First-principles data

Compound; System; Method; Remark; Mean bond length ⟨r⟩ of the stretching bonds [Å]; Longitudinal Cartesian force constant between the bonded atoms [eV/Å²]
(101) surface of α-cristobalite SiO₂ with 4.9 Q³ silanols/nm²; band of the antisymmetric Hf-Cl stretch of Cl bonded to Hf (one mode per cell) at the reacting site before the step O-HfCl3* + H2S → O-HfCl2(SH)* + HCl (earlier: HfCl4 binds at O-H and loses Cl as HCl), in-plane cell area of 1.6 nm²; r²SCAN+rVV10; -; 2.367; 12.0
clean Si(111)-2×2 with adatoms; band of the symmetric C-H stretch of CH3 bonded to Si (one mode per cell) at the reacting site after the step SiH3CH3(g) → SiH2CH3* + H* (at an adatom and the nearest rest atom (bare Si and bare Si)), in-plane cell area of 1.5 nm²; r²SCAN+rVV10; the product may have lower forms; 1.093; 30.3